First-principles data

Within DFT-HSE06, Ca4Na3RbCl12 (Im-3, no. 204) is found to have a calculated Eg (direct) of 6.80 eV and a calculated band-gap energy (incl. SOC) of 6.76 eV.
Within DFT-HSE06, TcLi6O6 (P-1, no. 2) is found to have a calculated Eg (direct) of 1.41 eV.
Cs3Ge2Br7 (I4/mmm, no. 139) was studied in DFT-HSE06, where its calculated Eg (direct) equals 1.44 eV and its calculated band-gap energy (incl. SOC) equals 1.37 eV.
Er4OsBr4 (C2/c) was studied in DFT-HSE06 (remark: 4f levels left out), where its calculated Eg (direct) equals 1.35 eV, its calculated band-gap energy (incl. SOC) equals 1.17 eV and its calculated Eg^dir (with SOC) equals 1.21 eV.
RbLiPm2Se4 (Cmcm) was studied in DFT-HSE06 (remark: 4f levels left out), where its calculated Eg (direct) equals 2.30 eV.
C13H16O5 (C2, no. 5) was studied in DFT-HSE06, where its calculated Eg (direct) equals 5.29 eV and its calculated band-gap energy (incl. SOC) equals 5.21 eV.
Within DFT-HSE06, CuAsO3 (R-3, no. 148) is found to have a calculated Eg (direct) of 0.89 eV, a calculated band-gap energy (incl. SOC) of 0.80 eV and a calculated Eg^dir (with SOC) of 0.83 eV.
PdAgO2 (C2/m, no. 12) was studied in DFT-r2SCAN, where its calculated Eg (direct) equals 0.79 eV.